Calculated properties

r²SCAN's bands fitted to HSE06's (with spin-orbit coupling) run on rhombohedral SnCu₄P₁₀ (R3m), temperature: 600, bands: hse06, carriers: electrons, doping: 19 finished: band gap of the bands used, in HSE06 with spin-orbit coupling = 1.07 eV
r²SCAN's bands fitted to HSE06's (with spin-orbit coupling) run on Zn2InSbO6 (R3), temperature: 300, bands: hse06, carriers: electrons, doping: 19 finished: band gap of the bands used, in HSE06 with spin-orbit coupling = 3.11 eV
r²SCAN's bands fitted to HSE06's (with spin-orbit coupling) run on trigonal UPb₂BaRb₂O₉ (P3̄c1), temperature: 900, bands: hse06, carriers: electrons, doping: 19 finished: band gap of the bands used, in HSE06 with spin-orbit coupling = 1.84 eV
r²SCAN's bands fitted to HSE06's (with spin-orbit coupling) run on monoclinic Hg₂Se₅ (C2), temperature: 600, bands: hse06, carriers: electrons, doping: 19 finished: band gap of the bands used, in HSE06 with spin-orbit coupling = 1.67 eV
r²SCAN's bands fitted to HSE06's (with spin-orbit coupling) run on Sr2BiI (Fd-3m), temperature: 900, bands: hse06, carriers: electrons, doping: 19 finished: band gap of the bands used, in HSE06 with spin-orbit coupling = 1.01 eV
r²SCAN's bands fitted to HSE06's (with spin-orbit coupling) run on GaGe2SbTe6 (P1) finished: band gap of the bands used, in HSE06 with spin-orbit coupling = 0.67 eV
r²SCAN's bands fitted to HSE06's (with spin-orbit coupling) run on Lu3Au3Sb4 (I-43d), temperature: 600, bands: hse06, carriers: holes, doping: 19 finished: band gap of the bands used, in HSE06 with spin-orbit coupling = 0.90 eV
r²SCAN's bands fitted to HSE06's (with spin-orbit coupling) run on cubic BiHgBaNa (F4̄3m), temperature: 300, bands: hse06, carriers: holes, doping: 19 finished: band gap of the bands used, in HSE06 with spin-orbit coupling = 0.58 eV
r²SCAN's bands fitted to HSE06's (with spin-orbit coupling) run on orthorhombic Sr₃As₄ (Fdd2), temperature: 600, bands: hse06, carriers: electrons, doping: 19 finished: band gap of the bands used, in HSE06 with spin-orbit coupling = 1.17 eV
r²SCAN's bands fitted to HSE06's (with spin-orbit coupling) run on orthorhombic CeBa₃Se₇ (Imm2) finished: band gap of the bands used, in HSE06 with spin-orbit coupling = 1.58 eV
r²SCAN's bands fitted to HSE06's (with spin-orbit coupling) run on GaGeAsTe (R3m), temperature: 300, bands: hse06, carriers: electrons, doping: 19 finished: band gap of the bands used, in HSE06 with spin-orbit coupling = 0.50 eV
r²SCAN's bands fitted to HSE06's (with spin-orbit coupling) run on tetragonal CdMgAg₄Ge₂Te₈ (P4̄), temperature: 900, bands: hse06, carriers: holes, doping: 19 finished: band gap of the bands used, in HSE06 with spin-orbit coupling = 0.74 eV
r²SCAN's bands fitted to HSE06's (with spin-orbit coupling) run on rhombohedral Au₃Ag₃Ge₄Si₆P₁₂ (R3m), temperature: 900, bands: hse06, carriers: holes, doping: 19 finished: band gap of the bands used, in HSE06 with spin-orbit coupling = 0.75 eV
r²SCAN's bands fitted to HSE06's (with spin-orbit coupling) run on cubic TaAu₃Te₄ (P4̄3m), temperature: 300, bands: hse06, carriers: holes, doping: 19 finished: band gap of the bands used, in HSE06 with spin-orbit coupling = 1.65 eV
r²SCAN's bands fitted to HSE06's (with spin-orbit coupling) run on CdTe2 (Pa-3), temperature: 900, bands: hse06, carriers: electrons, doping: 19 finished: band gap of the bands used, in HSE06 with spin-orbit coupling = 0.97 eV
r²SCAN's bands fitted to HSE06's (with spin-orbit coupling) run on cubic Sn₃As₃P (I2₁3), temperature: 900, bands: hse06, carriers: holes, doping: 19 finished: band gap of the bands used, in HSE06 with spin-orbit coupling = 1.16 eV
r²SCAN's bands fitted to HSE06's (with spin-orbit coupling) run on orthorhombic ordered SnTe₀.₂S₀.₈ (Cmc2₁), temperature: 600, bands: hse06, carriers: holes, doping: 19 finished: band gap of the bands used, in HSE06 with spin-orbit coupling = 1.07 eV
r²SCAN's bands fitted to HSE06's (with spin-orbit coupling) run on hexagonal MoW₅Te₁₂ (P6̄2m), temperature: 900, bands: hse06, carriers: electrons, doping: 19 finished: band gap of the bands used, in HSE06 with spin-orbit coupling = 1.07 eV
r²SCAN's bands fitted to HSE06's (with spin-orbit coupling) run on Zr7I6Br8 (R3), temperature: 900, bands: hse06, carriers: holes, doping: 19 finished: band gap of the bands used, in HSE06 with spin-orbit coupling = 1.00 eV
r²SCAN's bands fitted to HSE06's (with spin-orbit coupling) run on tetragonal silver indium ditelluride (AgInTe₂) (I4̄2d), temperature: 600, bands: hse06, carriers: electrons, doping: 19 finished: band gap of the bands used, in HSE06 with spin-orbit coupling = 0.79 eV
r²SCAN's bands fitted to HSE06's (with spin-orbit coupling) run on monoclinic NbTe₃Br (C2/c), temperature: 600, bands: hse06, carriers: electrons, doping: 19 finished: band gap of the bands used, in HSE06 with spin-orbit coupling = 1.07 eV
r²SCAN's bands fitted to HSE06's (with spin-orbit coupling) run on orthorhombic Sn₃Te₂Se (Pnma) finished: band gap of the bands used, in HSE06 with spin-orbit coupling = 0.62 eV
r²SCAN's bands fitted to HSE06's (with spin-orbit coupling) run on tetragonal WAu₄O₅ (I4), temperature: 600, bands: hse06, carriers: holes, doping: 19 finished: band gap of the bands used, in HSE06 with spin-orbit coupling = 1.28 eV
r²SCAN's bands fitted to HSE06's (with spin-orbit coupling) run on triclinic ordered GeSe₀.₈₇₅S₀.₁₂₅ (P1̄) finished: band gap of the bands used, in HSE06 with spin-orbit coupling = 1.39 eV